Calculated properties

1. YB₂C₂ (I4/mcm), (101) surface, film 6.4 angstroms in thickness: optB86b-vdW work function 3.3 eV
2. Mg₆IrBi₂ (P31m), neutral Bi on the Mg site (9-fold site), 27-site supercell: DFT-r2SCAN density of states within about 0.4 eV of the Fermi level 0.263 states/eV per atom
3. Hg₂GeSiP₄ (I4̄): DFT-HSE06 elastic constant C44 59.18 GPa, Poisson's ratio (Hill average) 0.259, longitudinal speed of sound in a polycrystal 4.815 km/s, transverse speed of sound in a polycrystal 2.745 km/s, elastic Debye temperature 325.7 K
4. Sc₂Rh₅P₂ (P4/mmm), neutral Rh self-interstitial, 36-site supercell: DFT-r2SCAN largest shift of a host atom 0.818 Å
5. Mn₂Ir₂Co₂GaSi (P4̄m2): DFT-r2SCAN lattice constant a 4.135 Å, lattice constant c 5.889 Å
6. Ga2STe2 (Imm2), neutral S interstitial, 35-atom cell: DFT-PBEsol calculated widest gap near the Fermi level 1.168 eV, calculated gap between filled and empty levels 1.168 eV
7. LiInSi2O6 (C2/c), (001) surface, 10.1 Å film: DFT-r2SCAN electron affinity 4.0 eV
8. La2VIr4Si3 (P-4m2): HISS density of states within about 0.4 eV of the Fermi level 0.363 states/eV per atom, spin polarisation near the Fermi level -8.33 %, largest spin moment on one atom 1.805 μB
9. NbW₃Mo₂C₃ (P3m1), neutral vacant Mo site (site 1 of 2), 36-site supercell: DFT-PBEsol density of states within about 0.4 eV of the Fermi level 0.455 states/eV per atom
10. Mg₅In₂Ga (C2/m), neutral vacant Mg site (next to 4 Ga and 8 Mg), 32-site supercell: DFT (LDA) density of states within about 0.4 eV of the Fermi level 0.373 states/eV per atom
11. Ir₂CoNiAl₄ (P4/mmm): DFT-r2SCAN lattice constant a 4.178 Å, lattice constant c 5.829 Å
12. Sc₅RhIn₄ (P4/mmm), (101) surface, film 12.5 angstroms in thickness: DFT-HSE06 (remark: doubtful) net moment 0.0 μB/atom
13. NpRh3 (R-3m): DFT-HSE06 net moment 0.8 μB/atom
14. PdAgO₂ (C2/m), neutral vacant Pd site (4-fold site), supercell size: 24 atoms, reference: pure elements: DFT-PBEsol (remark: doubtful) defect formation energy 1.8 eV
15. VSn₂O₆ (C2/m): LDA+U (remark: doubtful: it includes the strain energy of another functional's geometry) energy of mixing from SnO2 and VO2 in the C2/m structure 8.203 meV/atom
16. Hf₂PdCu₂ (P4/mbm), (100) surface, film 10.2 angstroms in thickness: r2SCAN+D3(BJ)-ATM density of states within about 0.2 eV of the Fermi level 0.725 states/eV per atom